Computed values

Compound; Symmetry; Case; Method; Remark; Result
N₂H₄* + Cl* → NH₂NH* + HCl* on Ru(0001) predosed to 6.9 Cl per nm²; -; 1.02 nm² cell; rev-vdW-DF2; "this method missed its lab check on clean surfaces' barriers; the barrier may be too high, as the path starts above the reactants' lowest state"; E_act vs. separately adsorbed reactants 1.51 eV
LaPd; Cmcm; -; LAK; not checked against measurements; "resistivity–mean free path product for transport along a, constant-λ approximation 13.0 ×10⁻¹⁶ Ω m²; product of bulk resistivity and electron mean free path for current along b, with constant mean free path 17.4 ×10⁻¹⁶ Ω m²; ρλ along the c axis at constant λ 9.39 ×10⁻¹⁶ Ω m²; (ρ₀λ)_avg, average over transport directions, constant mean free path 12.5 ×10⁻¹⁶ Ω m²"
a Si dangling bond (backed by three C) near the interface of SiO2 on the polar faces of 4H-SiC (model 3); -; 0.7 Å into the 4H-SiC from interface 1, the Si face, (0001), of 4H-SiC against SiO2; TASK; "one site in one model; the same calculation in HSE06 failed its lab check"; "defect level (+1/0) above E_V of 4H-SiC 1.19 eV; defect level (0/-1) above E_V of 4H-SiC 2.63 eV"
Si(100)-(2×1), with one NH2 and one H on each dimer, and every NH2 on the same side of the row; -; band of the symmetric N-H stretch of NH2 bonded to Si (4 modes per cell), 1.2 nm² cell; rev-vdW-DF2; -; ω_harm (intensity-weighted mean) 3368 cm⁻¹
IGZO; P2/m; (Vac(Zn) + Ga(Zn)) complex, Ga and Zn ordered in rows, charge 0, spin 1/2, about Cs symmetry, nucleus: In with 6 O at 2.14 to 2.22 Å, 3.98 Å from the atom with the most spin; PBEsol on HSE06 geometries; this charge is never the stable one; "e²Qq/h of ¹¹⁵In 150 MHz; Voronoi atomic spin population ρ 0.000 electrons"
hafnium nitride; Fm3̄m; one H atom captured by the N monovacancy, H next to 6 Hf; r2SCAN meta-GGA; -; "smallest ħω of the three localized H modes in a rigid host lattice 91 meV; energy quantum of the second-highest of the three localised hydrogen vibrations with the host held fixed 91 meV; energy of the highest of the three local vibrational modes of H in a frozen host lattice 91 meV"
oxidative addition reaction CuCl + CH₃CH₂I → Cu(C₂H₅)ClI in the gas phase; -; -; ωB97X-D3(BJ); "a species has a lower, rearranged form; a species is a high-lying triplet, not what would really form"; "d(C–I) of the broken bond in the product 4.03 Å; C–I Mayer bond order in the product (broken bond) 0.00; r(Cu–C) for the bond formed in the product 2.17 Å; Mayer bond order between the newly bonded Cu and C atoms in the product 0.46; r(Cu–I) for the bond formed in the product 2.40 Å; Mayer bond order between the newly bonded Cu and I atoms in the product 1.03"
amorphous multicomponent oxide with In, Ga and Zn cations in a mole ratio of 3:1:2; -; O atom (bonded to 2 In and 2 Zn at 1.88 to 2.22 Å), defect-free, quenched sample 2; LAK on r2SCAN geometries; "such values missed their lab check; a learned potential made the glass"; ¹⁷O QCC (C_Q) -3.03 MHz
ordered Hf₀.₅Zr₀.₅O₂; Pc; Si(Hf) center, polar orthorhombic phase, Hf and Zr in alternate (001) planes, charge +1, spin 1/2, about C1 symmetry, nucleus: Si with 4 O at 1.62 to 1.70 Å and 1 Zr at 2.94 Å, part of the defect, 3.3 Å from the atom with the most spin; HSE06 hybrid DFT; -; Voronoi atomic spin population ρ -0.001 electrons
beta-Si3N4; P63/m; Mg on Si's site next to interstitial H, charge 0, spin 1/2, about Cs symmetry, nucleus: Si with 4 N at 1.72 to 1.74 Å, 1.74 Å from the atom with the most spin; HSE06 hybrid DFT; -; "Voronoi atomic spin population ρ 0.001 electrons; l = 0 projected spin population in the atom's PAW sphere -0.003 electrons; p-orbital spin population in the atom's PAW sphere -0.008 electrons; atomic d spin population ρ_d (PAW sphere) 0.006 electrons"
the gas-phase dissociation CH2tBu → Me2C=CH2 + CH3; -; parent molecule: neopentyl radical; PBE0-D3(BJ)//ωB97X-D3(BJ); not checked against measurements; ΔE_diss(0 K) 0.93 eV
initially bare Si0.5Ge0.5(100), with buckled dimers (p(2×2)), after adsorbing 3.3 HF per nm²; -; removal of one surface atom as SiF(g), 1.23 nm² cell; HSE06//r2SCAN+rVV10; "not checked against measurements; an upper bound; one random arrangement of the alloy"; lowest-energy removal cost among the sites examined, any ligands taken off the surface 5.52 eV
gaseous Ir(MeCp); -; name: (methylcyclopentadienyl)iridium; binary-encounter-Bethe (BEB) theory on Hartree-Fock orbitals with an ωB97M-V threshold; "not checked against measurements; Hartree-Fock's electronic state may differ from DFT's"; "total cross section for ionization by electron impact at 50 eV 19.2 Å²; total cross section for ionization by electron impact at 70 eV 20.1 Å²; total cross section for ionization by electron impact at 100 eV 19.5 Å²; total cross section for ionization by electron impact at 200 eV 15.4 Å²; total cross section for ionization by electron impact at 500 eV 9.05 Å²; total cross section for ionization by electron impact at 1000 eV 5.49 Å²"
clean TiN(100) slab; -; "surface N atom (bonded to 5 Ti, and to N of the adsorbate; level with the adsorbate-free surface's top heavy atom) beside reacted NF3 (split into N (on N and Ti) and 3 × F (on Ti)), coverage 0.86 per nm²"; r2SCAN ΔSCF on r2SCAN+rVV10 geometries; "its lab check passed, but had no case like this; other products may be lower"; "nitrogen 1s electron binding energy below the Fermi level after calibration against a single experimental peak 398.26 eV; N 1s core-level shift with respect to the substrate line 1.05 eV; N 1s core-level shift excluding final-state screening, relative to the same line of the substrate 0.99 eV; final-state (screening) contribution to the N 1s binding energy shift from the substrate line 0.06 eV"
gas-phase dissociation SMe → CH3 + S; -; parent molecule: methanethiyl radical; PBE0-D3(BJ)//ωB97X-D3(BJ); not checked against measurements; ΔE_diss(0 K) 3.17 eV
a-HfO₂ (6.7 OH/nm²); -; inhibitor layer of trimethylamine (bound by NMe3 → NMe3*), 1.19 nm² cell, 0.8 molecules per nm²; transition-state theory on optB88-vdW//r2SCAN+rVV10; "r2SCAN+rVV10 missed its lab check on layers' densities and losses; one patch of a glass that a learned potential made; this layer may not form"; "log10 of the first-order rate constant for molecular desorption in s⁻¹ at 150 °C 4.6; log10 of the first-order rate constant for molecular desorption in s⁻¹ at 250 °C 7.1; log10 of the first-order rate constant for molecular desorption in s⁻¹ at 350 °C 8.7; log10 of the first-order rate constant for molecular desorption in s⁻¹ at 450 °C 9.8"